At the r2SCAN+rVV10 level, initially bare Si0.5Ge0.5(100), with buckled dimers (p(2×2)), after adsorbing 9.8 F per nm² (1.23 nm² cell) (remark: a rebuilt layer, which a real surface needn't reach; one random arrangement of the alloy) shows a mean Bader charge (added F bonded to 1 Si) of -0.87 e and a mean F-Si bond length (added F bonded to 1 Si) of 1.587 Å. According to ωB97M-V without VV10//ωB97X-D3(BJ), gaseous NiHCl (name: chlorohydridonickel) has a dipole moment of 2.38 D. According to ωB97M-V//ωB97X-D3(BJ), dissociative electron capture by gaseous SeOF2 to give SeF2⁻ and atomic oxygen (remark: not checked against measurements) has a thermochemical threshold energy at 0 K of 2.31 eV. According to scalar-relativistic ωB97M-V, the Ca–Mo pair (neutral atoms, isolated) (zero of energy at infinitely separated atoms, lowest electronic state obtained) (remark: not checked against measurements) has an interaction energy (0.6 Å apart) of 856.1 eV, an interaction energy (0.7 Å apart) of 517.7 eV, an interaction energy (0.8 Å apart) of 311.8 eV, an interaction energy (0.9 Å apart) of 189.8 eV, an interaction energy (1 Å apart) of 120.7 eV and an interaction energy (1.1 Å apart) of 78.03 eV. According to HSE, N on O's site in amorphous Ga-Zn oxide (Ga:Zn = 5:1) (at an O site originally bonded to Ga at 1.79 Å, Ga at 1.88 Å, Ga at 1.91 Å, Fermi level at the conduction band minimum, against ½N2 and ½O2) (remark: a learned potential made the glass; not checked against measurements, and a related check on crystals missed; a single hole may be bound too weakly; one site in one model) has a formation energy (charge 0) of 4.65 eV. According to r2SCAN + Landauer transport, an C atom in an interstitial site of the asymmetric 70° (10 -6 -4 1)/(8 -6 -2 -9) GB in hcp Ru (stability rank 79 (of 94 sites, from the most stable down) by ML interatomic potential, 0.99 solute atoms per nm² of area) (remark: this method missed its lab check on pure metals' clean boundaries) has a specific resistance added to the clean boundary's of 0.049 fΩ m², a specific resistance of 0.809 fΩ m², a mean electron reflection probability (incident from the (10 -6 -4 1) grain) of 53.3 %, a mean electron reflection probability (incident from the (8 -6 -2 -9) grain) of 58.9 % and a Landauer conductance per area of 0.6933 ×10¹⁵ S/m². According to HSE06 (partly with r2SCAN force constants) + T-matrix and Boltzmann transport, the point defect Pb(Si) in 3C-carborundum (electrically neutral) (remark: the same calculation in r2SCAN missed its lab check; from a small supercell, whose images affect the defect strongly) has a lattice thermal conductivity at 300 K (1e17 defects/cm³) of 535 W/(m K), a lattice thermal conductivity at 300 K (1e18 defects/cm³) of 502 W/(m K), a lattice thermal conductivity at 300 K (1e19 defects/cm³) of 388 W/(m K) and a lattice thermal conductivity at 300 K (1e20 defects/cm³) of 178 W/(m K). At the r2SCAN+rVV10 level, the reaction O-SiMe2(NMe2)* + H2O2 → O-SiMe(NMe2)(OMe)* + H2O (oxidant's insertion; following O-H* + SiMe2(NMe2)2 → O-SiMe2(NMe2)* + HNMe2; the grafted Si is bonded to one O of the surface) on α-cristobalite SiO2(101) with 4.9 Q3 silanols (single Si-OH) per nm² (surface cell area 1.63 nm²) (remark: a structure isn't fully relaxed) shows a lower bound on the transition state's imaginary frequency of 261 cm-1. According to LAK on r2SCAN geometries, an O vacancy (charge +1; the missing O was bonded to 1 In and 2 Zn; nearest metals Zn at 1.7 Å, Zn at 2.2 Å, In at 2.2 Å, Zn at 2.8 Å and In at 3.2 Å) in amorphous In-Ga-Zn oxide (In:Ga:Zn = 1:1:2) (remark: not checked against measurements; a learned potential made the glass; it may ionize in a larger cell; this form is never the stable one in HSE06) has a standard deviation of the whole ESR pattern from In, Ga and H hyperfine splittings of 63.5 mT, a standard deviation of the whole ESR pattern from In, Ga and H hyperfine splittings (without the nucleus that adds most) of 18.3 mT and a participation ratio of the spin (as a share of a cell of about 160 atoms) of 0.089. According to r2SCAN ΔSCF, the (Vac(O) + Si(Hf)) complex in monoclinic hafnium dioxide (P21/c, no. 14) (charge +2, on the O site with 3 Hf at 2.04 to 2.14 Å and the O site with 4 Hf at 2.14 to 2.25 Å, atom: Hf with 6 O at 2.02 to 2.21 Å, 2.2 Å from the defect) (remark: such values missed their lab check, which had only other elements; the frozen core may make Hf's shifts 10 to 20% too large) has a core-level Hf 4f binding-energy shift (relative to the perfect crystal) of 0.73 eV, an initial-state part of the Hf 4f shift (relative to the perfect crystal) of 0.71 eV and a final-state (screening) part of the Hf 4f shift (relative to the perfect crystal) of 0.02 eV. According to ωB97M-V/SMD//B3LYP-D4, the aqueous silicon nitride etch step in which water breaks the Si-N bond of the model cluster Si(NHSiH3)2(OH)-NHSiH3 with the help of F⁻ (explicit solvation by 3 further H2O, 1 mol dm⁻³ etchant, by an associative mechanism) (remark: this method missed its lab check; ωB97M-V's Si-N barriers are far below those from measured etch rates) has a gas-phase electronic part of the Gibbs energy barrier at 25 °C of -18.9 kJ/mol, a continuum solvation part of the Gibbs energy barrier at 25 °C of 44.3 kJ/mol, a zero-point part of the Gibbs energy barrier at 25 °C of 1.4 kJ/mol, a thermal enthalpy part of the Gibbs energy barrier at 25 °C of -6.4 kJ/mol and an entropic (-TΔS) part of the Gibbs energy barrier at 25 °C of 69.7 kJ/mol. At the r2SCAN-D4/SMD//B3LYP-D4 level, the aqueous cleavage of the Si-H bond of Si(BH3⁻)(SiH3)(OH)-H (a cluster model of silicon with boron) by F⁻ (explicit solvation by 3 further H2O, 1 mol dm⁻³ etchant, by an associative mechanism) (remark: this method missed its lab check; continuum solvation is poor at so high a charge) shows a Gibbs energy barrier at 25 °C (largest rise from the reactants or any minimum reached first) of 103.3 kJ/mol and a log10 of the Eyring rate per bond in s⁻¹ (25 °C, 1 mol/L of etchant) of -5.3.